Simulation summary

compound; system; functional; min. Wiberg BO for Ru–O(carboxyl); highest WBI among the bonds from Ru to the ligand's carboxyl O atoms; minimum Ru–N(amine) Wiberg bond order; maximum Wiberg bond index between Ru and ligand amine N; Ru–hydroxido Wiberg BO
[Ru(C₁₀H₁₂N₂O₈)(OH)]²⁻ dissolved in water; "octahedral, doublet, ligand bound by 2 amine N and 3 carboxyl O; ligand, in any protonation state: ethylenediaminetetraacetate"; ωB97M-V/SMD//B3LYP-D4 with no outer waters; 0.32; 0.42; 0.36; 0.38; 0.62